| formula | space group | method | result |
|---|---|---|---|
| MgO(100) on top of SnS(100) | - | r2SCAN+rVV10 with HSE06 band edges | valence-band edge of MgO above that of SnS -1.81 eV; conduction-band edge of MgO above that of SnS 3.65 eV |
| MgO(100) on BaBiO3(111) | - | r2SCAN+rVV10 | work of separation 0.883 J/m2; smallest cross-interface atomic separation 1.99 Å; interface dipole barrier -0.0971 eV |
| PbGe2O6 (11-22) surface | P-31m | r2SCAN | surface energy per unit area 1.29 J/m2 |
| LaN(100) on Bi4Ge3O12(100) | - | r2SCAN+rVV10 | work of separation 1.44 J/m2; smallest cross-interface atomic separation 1.81 Å; interface dipole barrier -1.91 eV |